Simulation summary

WC run on ScAlN2 (P4/mmm) finished: conduction-band effective mass = 0.21 m0
HSE06@PBE run on α-LiFeO2-type lithium indium oxide finished: calculated smallest direct gap = 4.011 eV